InGaZnO4 with an amorphous structure, O atom (bonded to 2 In and 2 Ga; 2.66 Å from the defect) at an O vacancy holding two H (charge 0; as two H on metals; the missing O was bonded to 3 In and 1 Zn; nearest metals In at 2.1 Å, In at 2.3 Å, Zn at 2.3 Å, In at 2.4 Å and Zn at 2.9 Å)
functional: LAK on r²SCAN geometries
remark: such values missed their lab check; a learned potential made the glass; includes a lasting rearrangement of the glass
¹⁷O quadrupolar coupling constant C_Q: 1.70 MHz